DFT results

* Be5NiB2 in #140: r2SCAN width of the hyperbolic energy window 0.00 eV, metric chroma (C*) 9, CIELAB L* 80, CIELAB a* -1, b* component in CIE L*a*b* color space 9, minimum principal-axis plasma energy ħω_p,min 4.99 eV
* K2IO6N in #146: DD-r²SCANH with spin-orbit coupling computed band gap E_g 7.44 eV
* ThSnTe in P4/nmm: r²SCAN+rVV10 volume per atom 29.5 Å³/atom
* RbLuHgSe3 in Cmcm: HSE06 computed direct gap E_g^dir 2.23 eV
* MgLi5Si2 in #115: linear response in r²SCAN e-ph coupling parameter λ from the r²SCAN meta-GGA 0.28
* PtGeSb in #14: r2SCAN volume per atom 20.6 Å³/atom
* CdMg2Sr in #63: r2SCAN theoretical density 3.59 g cm⁻³, E_compound − E_competing phases 8 meV atom⁻¹, E_coh per atom 1.76 eV atom⁻¹, total density of states (TDOS) at E_F 0.56 per eV per atom
* In3Lu3SiF22 in #225: r²SCAN, of the electrons alone, at long wavelengths optical refractive index 1.415, linear birefringence 0.000